Mg2 O6 Si1 Ti1 in R3 | RPBE (remark: doubtful: it includes the strain energy of another functional's geometry) | formation enthalpy -2.57 eV per atom
Bi3 Th5 in P6_3/mcm | r²SCAN+D3(BJ)+SOC | calculated energy gap 0.00 eV
Heusler NbRu2Al | DFT (PBEsol) (remark: without LO-TO splitting) | highest phonon wavenumber at q = 0 (without LO–TO splitting) 308 cm⁻¹
Al1 Mo1 N2 in P4/mmm | DFT (PBE) (remark: without LO-TO splitting) | highest phonon wavenumber at q = 0 (without LO–TO splitting) 518 cm⁻¹